DFT (LDA) predicts that the (100) surface of CaMnSi [P4/nmm] (3.9 Å film) has a work function Φ of 2.52 eV.
DFT-PBE predicts that the (11-20) surface of MnSb [P63/mmc] (6.0 Å film) has a work function Φ of 4.16 eV.
DFT-PBE predicts that the (010) surface plane of orthorhombic FeNiB2 [#31] (5.1 Å thick layer) has a work function Φ of 4.38 eV.
BLYP predicts that an oxygen atom occupying a nitrogen lattice site in a sheet of BN (substituted fraction x = 1/16) has a work function Φ of 1.60 eV.